Calculated properties

Crystal & Space group & System & Functional & Remark & Energy of substitution [eV] \\
\hline
triclinic B1 K2 Li1 O3 & #1 & N on the O site (site 3 of 3), 1/18 substitution & SevenNet-0 (machine-learned potential) & - & 4.92 \\
AuGa2Se4 & P-42m & Ge substituting for Ga, 1 in 8 & HSE06 & - & 0.54 \\
cubic Au2 Hf1 In1 & #225 & Cd on the In site, 1/8 substitution & optB88-vdW & doubtful: it includes the strain energy of another functional's geometry & -0.34 \\
magnesium metasilicate post-perovskite & - & Nb on the Mg site, 1/12 substitution & N12 & doubtful: it includes the strain energy of another functional's geometry & 5.57 \\
orthorhombic Na2 O4 Pd3 & #71 & Ga on the Pd site (site 2 of 2), 1/12 substitution & PBEsol & - & -1.59 \\
orthorhombic Cu1 P2 Pd7 & #69 & Fe on the Pd site (12-fold site), 1/21 substitution & MACE-MPA-0 (machine-learned potential) & - & 0.81 \\
cubic B1 Nb1 O4 & #216 & P on the O site, 1/16 substitution & SevenNet-0 (machine-learned potential) & - & 4.97 \\
HfZr3S7Se & P3m1 & Sc substituting for Zr (site 1 of 3), 1 in 9 & rev-vdW-DF2 & - & 0.48 \\